DFT results

| crystal | symmetry | case | method | mean outward shift of the defect site's first shell of neighbours [Å] | largest shift of a host atom [Å] |
|---|---|---|---|---|---|
| hexagonal Ni<sub>3</sub>N | P6<sub>3</sub>22 | neutral vacant Ni site (Vac<sub>Ni</sub>), supercell of 24 atoms | r2SCAN | 0.064 | 0.077 |
| trigonal Ga<sub>6</sub>P<sub>5</sub>Sb | P3m1 | neutral vacant Ga site (Vac<sub>Ga</sub>) (site 5 of 6), supercell of 48 atoms | r2SCAN | -0.087 | 0.229 |
| orthorhombic RhPtPdSn | Pmmm | neutral Pt-on-Sn antisite (Pt<sub>Sn</sub>), supercell of 32 atoms | r2SCAN | -0.019 | 0.048 |
| orthorhombic CsNa<sub>2</sub>H<sub>3</sub> | Immm | neutral vacant H site (Vac<sub>H</sub>) (4-fold site), supercell of 30 atoms | r2SCAN | 0.075 | 0.095 |
| tetragonal CaLa<sub>2</sub>Zn | P4/mmm | neutral vacant Ca site (Vac<sub>Ca</sub>), supercell of 32 atoms | r2SCAN | -0.025 | 0.160 |
| tetragonal Sc<sub>2</sub>CuGa<sub>2</sub> | P4/mbm | neutral Ga-on-Sc antisite (Ga<sub>Sc</sub>), supercell of 30 atoms | r2SCAN | 0.011 | 0.132 |
| G-phase Ti<sub>6</sub>Ni<sub>7</sub>Al<sub>16</sub> | - | neutral Ni-on-Al antisite (Ni<sub>Al</sub>) (12-fold site), supercell of 29 atoms | r2SCAN | -0.033 | 0.088 |
| triclinic Hf<sub>5</sub>Ta<sub>2</sub>C<sub>7</sub> | P-1 | neutral vacant C site (Vac<sub>C</sub>) (next to 5 Hf and 1 Ta), supercell of 28 atoms | r2SCAN | 0.087 | 0.160 |